crystal & space group & system & functional & remark & result \\
\hline
monoclinic zirconium oxide & - & Co incorporated on the Zr sublattice, charge -1, spin 2, about C1 symmetry, nucleus: O with 1 Co at 1.89 Å and 2 Zr at 2.06 to 2.16 Å, 1.89 Å from the atom with the most spin & DD-PBE0 on HSE06 geometries & - & isotropic ¹⁷O hyperfine coupling a -18.8 MHz; axial ¹⁷O hyperfine coupling b (A∥ = a + 2b) -4.07 MHz; quadrupole coupling eQVzz/h of ¹⁷O -2.44 MHz; net spin on the atom (in its Voronoi cell) 0.220 electrons \\
hexagonal La2O3 & P-3m1 & vanadium (V, which isn't a vacancy) on La's site, charge +1, spin 1/2, about Cs symmetry, nucleus: O with 1 V at 1.86 Å and 3 La at 2.56 to 2.62 Å, 1.86 Å from the atom with the most spin & DD-PBE0 on HSE06 geometries & - & isotropic ¹⁷O hyperfine coupling a -0.36 MHz; axial ¹⁷O hyperfine coupling b (A∥ = a + 2b) -9.40 MHz; quadrupole coupling eQVzz/h of ¹⁷O -1.78 MHz; net spin on the atom (in its Voronoi cell) 0.043 electrons \\
baddeleyite-type hafnium dioxide & - & O self-interstitial neighboring Ti incorporated on the Hf sublattice, charge +1, spin 1/2, about C1 symmetry, nucleus: O with 1 O at 1.36 Å and 3 Hf at 2.17 to 2.75 Å, part of the defect and with the most spin & DD-PBE0 on HSE06 geometries & - & isotropic ¹⁷O hyperfine coupling a -41.9 MHz; axial ¹⁷O hyperfine coupling b (A∥ = a + 2b) -100 MHz; net spin on the atom (in its Voronoi cell) 0.540 electrons \\
HfZrO4 & Pc & W on Hf's site next to Y on Zr's site, polar orthorhombic phase, Hf and Zr in alternate (001) planes, charge -1, spin 1, about C1 symmetry, nucleus: O with 1 W at 2.10 Å, 2 Zr at 2.15 to 2.30 Å and 1 Hf at 2.22 Å, 2.1 Å from the atom with the most spin & PBEsol on HSE06 geometries & - & isotropic ¹⁷O hyperfine coupling a 1.76 MHz; axial ¹⁷O hyperfine coupling b (A∥ = a + 2b) 1.73 MHz; net spin on the atom (in its Voronoi cell) 0.063 electrons \\
alpha-aluminium oxide & R-3c & Mg incorporated on the Al sublattice neighboring Mg incorporated on the Al sublattice, charge 0, spin 1, about Ci symmetry, nucleus: O with 4 Al at 1.87 to 2.04 Å, 2.51 Å from the atom with the most spin, mean of 2 alike & DD-PBE0 on HSE06 geometries & - & isotropic ¹⁷O hyperfine coupling a -8.71 MHz; axial ¹⁷O hyperfine coupling b (A∥ = a + 2b) -9.86 MHz; net spin on the atom (in its Voronoi cell) 0.110 electrons \\
cubic yttrium(III) oxide & Ia-3 & Ca incorporated on the Y sublattice, charge 0, spin 1/2, on the Y site with 6 O at a mean 2.28 Å, about C1 symmetry, nucleus: O with 3 Y at 2.24 to 2.28 Å and 1 Ca at 2.37 Å, 2.96 Å from the atom with the most spin & DD-PBE0 on HSE06 geometries & a lower, rearranged state exists & isotropic ¹⁷O hyperfine coupling a -3.03 MHz; axial ¹⁷O hyperfine coupling b (A∥ = a + 2b) -4.45 MHz; quadrupole coupling eQVzz/h of ¹⁷O 0.91 MHz; net spin on the atom (in its Voronoi cell) 0.024 electrons \\
zircon-type ZrSiO4 & - & La incorporated on the Zr sublattice neighboring La incorporated on the Zr sublattice, charge +2, spin 2, about C2 symmetry, nucleus: O with 1 Si at 1.67 Å and 2 Zr at 2.24 to 2.32 Å, 5.67 Å from the atom with the most spin, mean of 2 alike & DD-PBE0 on HSE06 geometries & the defect's images may have set the spin's place & isotropic ¹⁷O hyperfine coupling a -14.7 MHz; axial ¹⁷O hyperfine coupling b (A∥ = a + 2b) -16.8 MHz; quadrupole coupling eQVzz/h of ¹⁷O -5.37 MHz; net spin on the atom (in its Voronoi cell) 0.408 electrons \\
tetragonal germanium oxide & - & vanadium incorporated on the Ge sublattice, charge -1, spin 1, about D2h symmetry, nucleus: O with 3 Ge at 1.87 to 1.92 Å, 3.94 Å from the atom with the most spin, mean of 8 alike & PBEsol on HSE06 geometries & - & isotropic ¹⁷O hyperfine coupling a -1.39 MHz; axial ¹⁷O hyperfine coupling b (A∥ = a + 2b) -0.17 MHz; quadrupole coupling eQVzz/h of ¹⁷O 7.73 MHz; net spin on the atom (in its Voronoi cell) 0.001 electrons \\
MgO (magnesium monoxide) & - & H interstitial defect neighboring B incorporated on the Mg sublattice, charge +1, spin 1/2, about Cs symmetry, nucleus: O with 1 B at 1.51 Å and 5 Mg at 2.10 to 2.38 Å, 1.51 Å from the atom with the most spin, mean of 2 alike & r²SCAN on HSE06 geometries & this charge is never the stable one; in a test radical the isotropic part was over 25% off the all-electron value & isotropic ¹⁷O hyperfine coupling a -47.3 MHz; axial ¹⁷O hyperfine coupling b (A∥ = a + 2b) -9.59 MHz \\
HfSiO4 (hafnium(IV) silicate) & I41/amd & Hf vacancy neighboring Ti incorporated on the Hf sublattice, charge -1, spin 1/2, about C1 symmetry, nucleus: O with 1 Si at 1.69 Å and 1 Hf at 2.36 Å, with the most spin & PBEsol on HSE06 geometries & this charge is never the stable one & isotropic ¹⁷O hyperfine coupling a -20.5 MHz; axial ¹⁷O hyperfine coupling b (A∥ = a + 2b) -90.2 MHz; quadrupole coupling eQVzz/h of ¹⁷O -9.25 MHz; net spin on the atom (in its Voronoi cell) 0.615 electrons \\
beta-gallia & C2/m & Zn incorporated on the Ga sublattice neighboring Fe incorporated on the Ga sublattice, charge +2, spin 3, on the Ga site with 4 O at a mean 1.84 Å and the Ga site with 6 O at a mean 2.00 Å, about C1 symmetry, nucleus: O with 2 Ga at 1.82 to 1.96 Å and 1 Fe at 1.98 Å, 1.98 Å from the atom with the most spin & DD-PBE0 on HSE06 geometries & the ground state is unsure & isotropic ¹⁷O hyperfine coupling a -13.8 MHz; axial ¹⁷O hyperfine coupling b (A∥ = a + 2b) -2.50 MHz; quadrupole coupling eQVzz/h of ¹⁷O 4.91 MHz; net spin on the atom (in its Voronoi cell) 0.163 electrons \\
cassiterite (tin(IV) oxide) & - & Y incorporated on the Sn sublattice, charge 0, spin 1/2, about Cs symmetry, nucleus: O with 2 Sn at 2.14 to 2.15 Å and 1 Y at 2.38 Å, with the most spin & hybrid DFT (HSE06) & - & isotropic ¹⁷O hyperfine coupling a -49.7 MHz; axial ¹⁷O hyperfine coupling b (A∥ = a + 2b) -129 MHz; quadrupole coupling eQVzz/h of ¹⁷O -13.9 MHz; field-gradient asymmetry η 0.46; net spin on the atom (in its Voronoi cell) 0.878 electrons; net s spin on the atom (in its PAW sphere) 0.013 electrons \\
α-quartz silicon(IV) oxide & - & Cu interstitial defect neighboring Ge incorporated on the Si sublattice, charge 0, spin 1/2, about C1 symmetry, nucleus: O with 2 Si at 1.65 to 1.66 Å and 1 Cu at 1.98 Å, 1.98 Å from the atom with the most spin & hybrid DFT (HSE06) & this charge is never the stable one & isotropic ¹⁷O hyperfine coupling a -20.2 MHz; axial ¹⁷O hyperfine coupling b (A∥ = a + 2b) -3.00 MHz; net spin on the atom (in its Voronoi cell) 0.019 electrons; net s spin on the atom (in its PAW sphere) 0.002 electrons; net p spin on the atom (in its PAW sphere) 0.011 electrons \\
C & Fd-3m & O on C's site next to O on C's site, charge +1, spin 1/2, about Cs symmetry, nucleus: O with 3 C at 1.50 to 1.53 Å, part of the defect, 2.99 Å from the atom with the most spin & PBEsol on HSE06 geometries & - & isotropic ¹⁷O hyperfine coupling a -48.8 MHz; axial ¹⁷O hyperfine coupling b (A∥ = a + 2b) -0.46 MHz; quadrupole coupling eQVzz/h of ¹⁷O 15.0 MHz; net spin on the atom (in its Voronoi cell) 0.007 electrons \\
anatase TiO2 & I41/amd & Mn on Ti's site, charge +1, spin 2, about Cs symmetry, nucleus: O with 1 Mn at 1.88 Å and 2 Ti at 1.95 to 2.02 Å, 1.88 Å from the atom with the most spin, mean of 2 alike & PBEsol on HSE06 geometries & a lower, rearranged state exists; a state with opposed spins is lower; the ground state is unsure; not a gapped ground state in this method & isotropic ¹⁷O hyperfine coupling a -2.13 MHz; axial ¹⁷O hyperfine coupling b (A∥ = a + 2b) -4.64 MHz; quadrupole coupling eQVzz/h of ¹⁷O -2.76 MHz; net spin on the atom (in its Voronoi cell) 0.138 electrons \\